Computed values

Zr3S3Se2Te (P3m1)
functional: r2SCAN+D3(BJ)
lattice constant a: 3.752 Å
lattice constant c: 18.39 Å

SnFe<sub>3</sub> (P6<sub>3</sub>/mmc, #194), gallium on the iron site (GaFe), 1 out of 18
functional: PBEsol
lattice constant a: 5.395 Å
lattice constant c: 4.253 Å
mean distance from the doped site to its 12 nearest neighbours: 2.700 Å
change in volume per atom: 1.502 %

RbGeFBr<sub>2</sub> (P2<sub>1</sub>/m, #11)
functional: HSE06
lattice constant a: 5.682 Å
lattice constant b: 8.176 Å
lattice constant c: 8.202 Å

Co<sub>5</sub>MoTi<sub>6</sub> (Immm, #71), niobium on the titanium site (NbTi) (8-fold site), 1 out of 12
functional: PBEsol
lattice constant a: 4.202 Å
lattice constant b: 5.987 Å
lattice constant c: 12.58 Å
mean distance from the doped site to its 8 nearest neighbours: 2.593 Å
change in volume per atom: 0.833 %

RhCo2Ni9 (P4/mmm)
functional: r2SCAN
lattice constant a: 3.557 Å
lattice constant c: 10.38 Å

PtRhMo<sub>2</sub> (Pmm2, #25)
functional: r2SCAN
lattice constant a: 2.733 Å
lattice constant b: 4.434 Å
lattice constant c: 4.881 Å

Ga<sub>3</sub>BAs<sub>4</sub> (P1, #1)
functional: r2SCAN
lattice constant a: 3.843 Å
lattice constant b: 6.666 Å
lattice constant c: 6.704 Å

AgYMg<sub>4</sub> (Pmma, #51)
functional: r2SCAN
lattice constant a: 8.826 Å
lattice constant b: 4.086 Å
lattice constant c: 7.724 Å
density: 3.506 g/cm³
mean distance to the nearest neighbour: 2.838 Å
shortest distance between two atoms: 2.725 Å